Computed values

An As atom (bonded to 3 H, and to Hf of the surface) of intact adsorbed AsH3 on amorphous HfO2 with 6.7 OH groups/nm² (θ = 0.84 nm⁻²) was studied in r2SCAN+rVV10 (remark: one small patch, and a learned potential made the glass), where its length of the As–H bond equals 1.51 Å, its length of the As-Hf bond to the substrate equals 3.15 Å and its vertical position with respect to the top non-H surface atom prior to adsorption equals -1.0 Å.

An As atom (bonded to 3 H, and to Ir of the surface) of intact adsorbed AsH3 on (2×2) phase of fcc-site O on Ir(111) at 1/4 ML coverage (θ = 0.98 nm⁻²) was studied in r2SCAN+rVV10, where its length of the As–H bond equals 1.50 Å, its length of the As-Ir bond to the substrate equals 2.38 Å and its vertical position with respect to the top non-H surface atom prior to adsorption equals 1.2 Å.

Within r2SCAN+rVV10, an As atom (bonded to 3 H, and to Cu of the surface) of intact adsorbed AsH3 on adsorbate-free Cu(111) (θ = 1.14 nm⁻²) is found to have a length of the As–H bond of 1.51 Å, a length of the As-Cu bond to the substrate of 2.36 Å and a vertical position with respect to the top non-H surface atom prior to adsorption of 2.4 Å.